{"compound": "LiFeZrSnO6", "space_group": "R3", "method": "OFR2", "remark": "not the ground state; doubtful: the cell isn't fully relaxed", "volume [Å³/atom]": 11.2}
{"compound": "tetragonal Al2Pt2Ba", "space_group": "I4/mmm", "method": "HSE", "volume [Å³/atom]": 21.8}
{"compound": "cubic In4Te3N", "space_group": "Pm-3m", "method": "GGA-PBEsol", "volume [Å³/atom]": 25.9}
{"compound": "AgInCl3Br", "space_group": "P1", "method": "r²SCAN", "volume [Å³/atom]": 31.7}
{"compound": "tetragonal MoCs2OF5", "space_group": "I4mm", "method": "PET-OMat-S+D3(BJ) (machine-learned potential)", "volume [Å³/atom]": 21.7}
{"compound": "BeHg4Te5", "space_group": "I-4", "method": "HSE", "volume [Å³/atom]": 32.1}
{"compound": "tetragonal MoTi2B2", "space_group": "P4/mbm", "method": "r²SCAN+SOC", "volume [Å³/atom]": 11.5}
{"compound": "rhombohedral Al5In2P3As4", "space_group": "R3m", "system": "uniaxial [0001] strain of -1.5%", "method": "MACE-MPA-0+D3(BJ) (machine-learned potential)", "volume [Å³/atom]": 23.0}
{"compound": "tetragonal nickel digermanide", "space_group": "I4/mcm", "method": "MACE-MPA-0 (machine-learned potential)", "volume [Å³/atom]": 15.0}
{"compound": "Nb4InC2Se", "space_group": "P-6m2", "method": "r²SCAN", "volume [Å³/atom]": 15.3}
{"compound": "trigonal AuPt", "space_group": "P-3m1", "method": "BEEF-vdW", "volume [Å³/atom]": 17.2}
{"compound": "tetragonal Zn2HgMg2Se5", "space_group": "I-4m2", "system": "under an applied pressure of 1 GPa", "method": "r²SCAN+D4+SOC", "volume [Å³/atom]": 24.7}